Computed values

Q: What does PBEsol give for monoclinic TaNi5 (space group P2/m)?
A: The elastic Debye temperature is 439.9 K.

Q: What does r2SCAN give for a (100)-oriented monoclinic Hf2N2O surface (space group C2/m) (17.7 Å thick)?
A: The mean distance to the nearest neighbour is 2.089 Å, the distance between the film's outermost nuclei is 16.41 Å and the shortest distance between two atoms is 1.963 Å.

Q: What does WC give for orthorhombic Sc3P2 (space group Pnma)?
A: The density of states within about 0.4 eV of the Fermi level is 0.777 states/eV per atom.

Q: What does r²SCAN+rVV10 give for tetragonal Ti2VAu (space group P4_2/mmc)?
A: The density of states within about 0.4 eV of the Fermi level is 0.953 states/eV per atom.

Q: What does PET-MAD-S 1.6+D3(BJ) (machine-learned potential) give for orthorhombic Rb2LiSb (space group Cmcm)?
A: The volume is 38.2 Å³/atom.

Q: What does r2SCAN give for the (110) surface of V2Se3 (space group P-1) (8.0 Å film) (remark: not the ground state; doubtful)?
A: The ionization energy is 5.03 eV.

Q: What does HSE06 give for a neutral nitrogen vacancy (V(N)) (next to 3 Mo and 3 Nb) in trigonal ZrNb2MoN4 (space group P3m1) (32-atom host supercell, chemical potentials taken from the elemental phases) (remark: doubtful: it includes the strain energy of another functional's geometry)?
A: The defect formation energy is 1.16 eV.

Task: estimate the rev-vdW-DF2 result for monoclinic TaSn3Te6Se2 (space group Pm).
Answer: volume 30.0 Å³/atom

Q: What does r2SCAN give for a (10-10)-oriented hexagonal MgLaCu surface (space group P-62m) (19.8 Å thick)?
A: The density of states within about 0.2 eV of the Fermi level is 0.936 states/eV per atom.

Q: What does r²SCAN+rVV10 give for an iron substitutional on cobalt (Fe(Co)) in tetragonal YTi2Co2 (space group I4/mmm) (on 1 of 10 sublattice sites)?
A: The substitution energy is 0.80 eV.

Task: estimate the AM05 result for rhombohedral BaMnF6 (space group R-3m).
Answer: largest spin moment on one atom 2.611 μB

Task: estimate the r²SCAN+rVV10 result for a 2D form of monoclinic Sn3O4 (space group P2_1/c) (2-layer slab).
Answer: mean electron mass 0.46 m_e